DFT results

At the rev-vdW-DF2 level, the band of the wag of CH2 bonded to C and S (mixed with the rock of CH3 bonded to C; one mode per cell) at the reacting site after the step EtSH → SEt* + H* (EtSH dissociates at a bond to H) on Ru(0001) (clean) (cell area 1.0 nm²) (remark: such values missed their lab check in r2SCAN+rVV10; the product may have lower forms) shows a harmonic vibrational wavenumber ν̃ of 1197 1/cm. At the RPBE at r2SCAN's lattice level, the hydrogen–titanium complex (H_i–Ti_Si) in β-silicon nitride (charge -2, Cs symmetry, local vibrational mode: the 2nd highest of 7) shows a harmonic mode frequency ω (84-site supercell, Brillouin zone sampled at one point) of 1562 1/cm.